We ran DFT-HSE06 on the (10-10) surface of Sc2Ir3Ga (P-3m1) (11.5 Å film) (remark: doubtful: it includes the strain energy of another functional's geometry) and found that its specific surface energy is 2.43 J/m².
We ran HISS on strontium lanthanum cobalt hydride (SrLaCoH$_{6}$) (F$\bar{4}$3m) and found that its maximum atom-resolved spin moment is 1.462 μ_B.
When a neutral Tl-on-Na antisite in francium sodium thallium chloride (Fr$_{2}$NaTlCl$_{6}$) (Fm$\bar{3}$m) (40-atom cell, from the pure elements) is calculated with DFT-PBEsol, the E$_{f}$ is 1.77 eV.
We ran DFT-r2SCAN on a (11$\bar{2}$0)-oriented surface of NaZr$_{2}$AsTe$_{2}$ (R$\bar{3}$m) (5.9 Å film) and found that its average nearest-neighbor distance ⟨d$_{NN}$⟩ is 2.747 Å, its vertical distance between the film's topmost and bottommost nuclei is 4.622 Å and its smallest interatomic separation is 2.560 Å.
We ran DFT-PBEsol on Br at the Se position (next to 1 Ga and 3 Zn) in silver zinc gallium selenide (AgZn$_{2}$GaSe$_{4}$) (Pm) (1 in 16) and found that its substitutional energy is 0.73 eV.
We ran DFT-r2SCAN on a (001)-oriented surface of Y$_{5}$Ir$_{2}$ intermetallic (C2/c) (7.1 Å film) and found that its electronic density of states near the Fermi level (within about 0.2 eV) is 0.964 states/eV per atom.
We ran GW (G0W0 from HSE06) on Al at the Ga position (site 3 of 4) in Ga$_{6}$PAs$_{5}$ (Pmm2) (1 in 12) and found that its calculated width of the largest electronic gap close to E$_{F}$ is 2.003 eV and its calculated E$_{LUMO}$ − E$_{HOMO}$ is 2.003 eV.
We ran DFT-HSE06 on a (001)-oriented surface of strontium zinc chloride (SrZnCl$_{4}$) (I4$_{1}$/a) (10.7 Å film) and found that its average nearest-neighbor distance ⟨d$_{NN}$⟩ is 2.405 Å, its vertical distance between the film's topmost and bottommost nuclei is 9.711 Å and its smallest interatomic separation is 2.277 Å.
When the (110) surface of Fe2Pt4Ni3 (C2/m) (10.2 Å film) is calculated with DFT-PBEsol, the work function is 4.87 eV.
We ran r2SCAN+SOC on a neutral vacant In site (10-fold site) in Sr$_{2}$In$_{3}$ intermetallic (Fdd2) (30-atom cell, In-rich) (remark: doubtful: it includes the strain energy of another functional's geometry) and found that its E$_{f}$ is 1.01 eV.
We ran DFT (LDA) on Cd5S4Se (I-4) and found that its directionally averaged hole effective mass (harmonic mean) is 0.192 mₑ.
When Mn at the Cu position (next to 2 Al, 6 Cu, 2 Ni and 2 Pt) in Pt$_{2}$Ni$_{2}$Cu$_{5}$Al intermetallic (C2) (1 in 15) is calculated with PET-OMat-S (machine-learned potential), the substitutional energy is 0.00 eV.